| Formula | Space group | Case | Method | Bond angle O-Si-O [degrees] |
|---|---|---|---|---|
| cubic Y2O3 | Ia-3 | complex formed by Hf on the Y site and Si on the Y site (HfY–SiY), charge -1, C1 symmetry, atom: the defect's Si, with 2 O as neighbours | DFT-r2SCAN | 109 |